Pd<sub>9</sub>PtSn<sub>2</sub> [P4/mmm, #123]
functional: r2SCAN
D(E<sub>F</sub>): 0.61 per eV per atom